- Fe2PtPdNi2 [No. 10]: PBE net moment 1.3 μB/atom
- Hf2CrN3 [No. 12], C2/m-type ordering: r2SCAN net moment 0.3 μB/atom